amorphous HfO2-Al2O3 (molar ratio 89.5:10.5) / r2SCAN+rVV10 (remark: a learned potential made the glass) / mass per unit volume: 8.680 g cm⁻³ / modulus of elasticity in tension: 160 GPa / average cation CN: 6.15 / average nearest-neighbor bond length: 2.071 Å / per-atom formation energy: -3.65 eV/atom
amorphous HfO2-Al2O3 (molar ratio 90.7:9.3) / r2SCAN with HSE06's shift (remark: a learned potential made the glass) / computed optical band gap Eg from the Tauc plot: 5.51 eV / RI at 633 nm: 2.049
amorphous Te56Si21Ge15Se8 / r2SCAN with HSE06's shift (remark: a learned potential made the glass) / RI at 1550 nm: 3.214
amorphous Si54K30B8Na8 oxide / r2SCAN meta-GGA (remark: a learned potential made the glass) / total dielectric constant (electronic + ionic): 5.58
amorphous SnO2-Al2O3-SiO2-In2O3 (molar ratio 55.7:19:17.7:7.6) / r2SCAN with HSE06's shift (remark: a learned potential made the glass) / computed optical band gap Eg from the Tauc plot: 3.07 eV / RI at 633 nm: 1.884
amorphous SiO2-B2O3-Al2O3-Y2O3 (molar ratio 83:7.6:4.7:4.7) / r2SCAN with HSE06's shift (remark: a learned potential made the glass) / computed optical band gap Eg from the Tauc plot: 7.03 eV / RI at 633 nm: 1.516
amorphous Zr50Ti30Ba20 oxide / r2SCAN meta-GGA (remark: a learned potential made the glass) / total dielectric constant (electronic + ionic): 19.9
amorphous Al2O3-La2O3-Ta2O5-SiO2 (molar ratio 30.7:27.2:17.5:24.6) / r2SCAN meta-GGA (remark: a learned potential made the glass) / ΔE_form: -3.279 eV/atom